DFT results

Calculations on TaNb2W3C5 (Cm) with DFT (LDA) (remark: doubtful: it includes the strain energy of another functional's geometry) yield a mixing enthalpy with respect to Cm Nb3W3C5 and Cm Ta3W3C5 of -4.386 meV/atom.